First-principles data

Formula; Case; Method; Remark; a_iso for ⁶⁹Ga [MHz]; Smallest-magnitude principal component of the ⁶⁹Ga HFC tensor [MHz]; ⁶⁹Ga hyperfine coupling Ayy (intermediate-magnitude principal value) [MHz]; ⁶⁹Ga hyperfine tensor eigenvalue of greatest magnitude [MHz]
gallium zinc oxide (amorphous, 5 Ga per 1 Zn); "Ga atom (neighbours O at 1.82, 1.86, 1.89 and 1.89 Å; nearest metal Ga at 3.08 Å; 3.97 Å from the defect) at an O vacancy (charge +1; the missing O was bonded to 3 Ga and 1 Zn; nearest metals Ga at 1.6 Å, Ga at 1.9 Å, Zn at 2.6 Å, Ga at 2.8 Å and Ga at 3.6 Å)"; LAK on r2SCAN geometries; "not checked against measurements; a learned potential made the glass; the isotropic part lacks core polarization; this form is never the stable one in HSE06"; 72.6; 68.9; 69.1; 79.7
am-Ga2O3; "Ga atom (neighbours O at 1.83, 1.85 and 1.93 Å; nearest metal Ga at 3.07 Å; 1.91 Å from the defect) with the most spin in its sphere at an O vacancy (charge +1; the missing O was bonded to 3 Ga; nearest metals Ga at 1.9 Å, Ga at 2.3 Å, Ga at 2.5 Å, Ga at 2.7 Å and Ga at 2.9 Å)"; HSE06 on r2SCAN geometries; "not checked against measurements; a learned potential made the glass; the structure isn't a minimum in HSE06; this method's Ga and In couplings were 30 to 70% too small in two measured radicals; the isotropic part lacks core polarization; this form is never the stable one in HSE06"; 2915; 2844; 2845; 3056
melt-quenched amorphous InGaZnO4 (quench rate 3 K/ps); "Ga atom (neighbours O at 1.83, 1.88, 1.88 and 1.88 Å; nearest metal In at 3.18 Å; 2.4 Å from the defect) at interstitial H (charge 0; as H on metal; nearest metals Zn at 1.8 Å, Ga at 2.1 Å, Ga at 2.4 Å, Ga at 2.6 Å and Ga at 3.3 Å)"; HSE06 on r2SCAN geometries; "a learned potential made the glass; the structure isn't a minimum in HSE06; this method's Ga and In couplings were 30 to 70% too small in two measured radicals; the isotropic part lacks core polarization; this form is never the stable one in HSE06"; -44.6; -43.3; -44.4; -46.1